Relaxed structures from a DFT study of the etch step *Ti + *NH2 + HCl(g) → *Ti-Cl + NH3(g) (HCl turning NH2 into NH3; once the site has reacted with 2 HCl) on bare TiN(100)

They can include metastable forms and reference structures, such as a clean host or a free molecule. Learned potentials proposed many of the starting structures, and made any amorphous part.

A slab (Cl3N51Ti52), relaxed in r2SCAN+rVV10 with the first 52 atoms held:
106
Lattice="10.77 0 0 0 10.77 0 0 0 22.5" pbc="T T F"
N 0 0 6
Ti 2.071 0.414 6
N 4.142 0.828 6
Ti 6.213 1.243 6
N 8.285 1.657 6
Ti 10.356 2.071 6
N 1.657 2.485 6
Ti 3.728 2.9 6
N 5.799 3.314 6
Ti 7.87 3.728 6
N 9.941 4.142 6
Ti 1.243 4.557 6
N 3.314 4.971 6
Ti 5.385 5.385 6
N 7.456 5.799 6
Ti 9.527 6.213 6
N 0.828 6.628 6
Ti 2.9 7.042 6
N 4.971 7.456 6
Ti 7.042 7.87 6
N 9.113 8.285 6
Ti 0.414 8.699 6
N 2.485 9.113 6
Ti 4.557 9.527 6
N 6.628 9.941 6
Ti 8.699 10.356 6
Ti 0 0 8.112
N 2.071 0.414 8.112
Ti 4.142 0.828 8.112
N 6.213 1.243 8.112
Ti 8.285 1.657 8.112
N 10.356 2.071 8.112
Ti 1.657 2.485 8.112
N 3.728 2.9 8.112
Ti 5.799 3.314 8.112
N 7.87 3.728 8.112
Ti 9.941 4.142 8.112
N 1.243 4.557 8.112
Ti 3.314 4.971 8.112
N 5.385 5.385 8.112
Ti 7.456 5.799 8.112
N 9.527 6.213 8.112
Ti 0.828 6.628 8.112
N 2.9 7.042 8.112
Ti 4.971 7.456 8.112
N 7.042 7.87 8.112
Ti 9.113 8.285 8.112
N 0.414 8.699 8.112
Ti 2.485 9.113 8.112
N 4.557 9.527 8.112
Ti 6.628 9.941 8.112
N 8.699 10.356 8.112
Ti 0.437 8.699 10.149
Ti 2.063 0.378 10.245
N 4.136 0.83 10.242
Ti 6.213 1.25 10.214
N 8.286 1.653 10.24
Ti 10.351 2.083 10.216
N 1.656 2.483 10.25
Ti 3.723 2.897 10.218
N 5.801 3.316 10.236
Ti 7.893 3.734 10.212
Ti 1.218 4.564 10.213
N 3.307 4.977 10.246
Ti 5.387 5.38 10.216
N 7.46 5.8 10.241
Ti 9.542 6.209 10.234
Ti 2.882 7.069 10.244
N 4.971 7.455 10.242
Ti 7.045 7.867 10.205
Ti 4.511 9.523 10.21
N 6.625 9.941 10.235
Ti 8.727 10.349 10.227
N 9.943 4.142 10.269
N 0.828 6.636 10.268
N 9.116 8.281 10.25
N 2.477 9.11 10.279
N 0.005 10.766 10.265
Ti 4.144 0.863 12.24
Ti 8.267 1.651 12.234
Ti 1.666 2.497 12.24
Ti 5.793 3.315 12.229
Ti 3.337 4.972 12.233
Ti 7.463 5.778 12.235
Ti 4.985 7.429 12.237
Ti 6.625 9.96 12.217
Ti 10.749 0.087 12.289
N 10.36 2.037 12.333
N 7.852 3.72 12.329
N 1.254 4.574 12.332
N 9.525 6.223 12.342
Ti 0.846 6.524 12.297
Ti 8.999 8.267 12.274
N 4.601 9.539 12.29
N 2.06 0.403 12.378
N 6.209 1.25 12.376
N 3.726 2.909 12.379
N 5.389 5.38 12.377
N 2.888 7.053 12.381
N 7.046 7.869 12.365
N 8.696 10.353 12.371
Ti 9.915 4.138 12.463
Ti 2.686 9.154 12.538
Cl 0.111 8.646 13.872
Cl 9.945 4.095 14.789
Cl 3.13 9.248 14.843
